Computed values

We ran r2SCAN+rVV10 shifted to the HSE06 gap on tetragonal Ba2Sr2Bi2O (#139) and found that its long-wavelength limit of the optical refractive index n_∞ is 2.92, its electronic contribution to the dielectric constant is 8.50, its n(589 nm) is 3.40, its birefringence in the long-wavelength limit is 0.191, its birefringence Δn at 589 nm is 0.054 and its threshold energy for direct absorption of 1 per micrometer is 0.99 eV.
We ran r2SCAN+rVV10 shifted to the HSE06 gap on C4H12Cl4FeP (P63mc) and found that its long-wavelength limit of the optical refractive index n_∞ is 1.64, its electronic contribution to the dielectric constant is 2.70, its n(589 nm) is 1.67, its birefringence in the long-wavelength limit is 0.003, its birefringence Δn at 589 nm is 0.004 and its Abbe's number is 27.
We ran r2SCAN shifted to the HSE06 gap on Mg2TeO5 (C2/c) and found that its long-wavelength limit of the optical refractive index n_∞ is 1.79, its electronic contribution to the dielectric constant is 3.21, its n(589 nm) is 1.82, its birefringence in the long-wavelength limit is 0.055, its birefringence Δn at 589 nm is 0.057 and its Abbe's number is 45.
When monoclinic Ag5BiO4 (#14) is calculated with r2SCAN shifted to the HSE06 gap, the long-wavelength limit of the optical refractive index n_∞ is 2.59, the electronic contribution to the dielectric constant is 6.71, the n(589 nm) is 2.87, the birefringence in the long-wavelength limit is 0.032, the birefringence Δn at 589 nm is 0.059 and the threshold energy for direct absorption of 1 per micrometer is 2.62 eV.
We ran r2SCAN+rVV10 shifted to the HSE06 gap on orthorhombic LiNpSbS4 (#74) and found that its long-wavelength limit of the optical refractive index n_∞ is 2.69, its electronic contribution to the dielectric constant is 7.26, its n(589 nm) is 2.92, its birefringence in the long-wavelength limit is 0.044, its birefringence Δn at 589 nm is 0.042 and its threshold energy for direct absorption of 1 per micrometer is 1.72 eV.
When PdCrTaO6 (P42nm) is calculated with r2SCAN+U shifted to the HSE06 gap, the long-wavelength limit of the optical refractive index n_∞ is 2.64, the electronic contribution to the dielectric constant is 6.95, the n(589 nm) is 2.95, the birefringence in the long-wavelength limit is 0.149, the birefringence Δn at 589 nm is 0.150 and the threshold energy for direct absorption of 1 per micrometer is 2.14 eV.
We ran r2SCAN shifted to the HSE06 gap on hexagonal YScCS (#186) and found that its long-wavelength limit of the optical refractive index n_∞ is 3.31, its electronic contribution to the dielectric constant is 10.9, its n(589 nm) is 3.44, its birefringence in the long-wavelength limit is 0.297, its birefringence Δn at 589 nm is 0.315 and its threshold energy for direct absorption of 1 per micrometer is 1.18 eV.
When Sr2(OH)2ICl (P3m1) is calculated with r2SCAN shifted to the HSE06 gap + SOC, the long-wavelength limit of the optical refractive index n_∞ is 1.75, the electronic contribution to the dielectric constant is 3.07, the n(589 nm) is 1.78, the birefringence in the long-wavelength limit is 0.021, the birefringence Δn at 589 nm is 0.020 and the Abbe's number is 35.